DFT results

DFT-LDA predicts that a sheet of HfSe2 (two layers, turned 180°, Se over Hf) (remark: doubtful) has a valence band maximum below the vacuum level of 5.7 eV.